First-principles data

We ran r²SCAN+rVV10 on a single Ir atom adsorbed on Re(0001) and found that its shortest distance to an Re atom at the transition state of the lowest-barrier hop is 2.39 Å, its Δz from the clean surface's topmost atom, at the saddle point of the hop with the lowest activation energy is 1.84 Å, its Bader charge at the saddle point for the most favorable hop is -0.63 e and its size of the adatom's Hirshfeld spin moment at the activated state of the easiest hop is 0.29 μ_B.